Simulation summary

1. gaseous ZrCl3(NSi2H6)⁻, doublet, anion of: trichloro(disilylamido)zirconium: ωB97X-D3(BJ) Hirshfeld spin population on the disilylamido ligand 0.09